Computed values

r2SCAN gives the Zr-Fe-Al compound ZrFe4Al8 (I4/mmm) a volume scaling exponent of the magnetic moment of 1.64 and an incompressibility K of 129 GPa.